First-principles data

According to SevenNet-l3i5+D3(BJ) (machine-learned potential), MgSc₂HfO₆ (#44) (remark: without LO-TO splitting) has a highest optical phonon frequency at Γ of 686 cm^-1. At the rev-vdW-DF2 level, famatinite Ga₀.₇₅Al₀.₂₅As (remark: without LO-TO splitting) shows a highest optical phonon frequency at Γ of 348 cm^-1. At the MACE-MPA-0 (machine-learned potential) level, Al₃PAsBi (#44) (remark: without LO-TO splitting) shows a highest optical phonon frequency at Γ of 384 cm^-1. At the DFT (PBEsol) level, TiNbCN (#123) (remark: without LO-TO splitting) shows a highest optical phonon frequency at Γ of 613 cm^-1.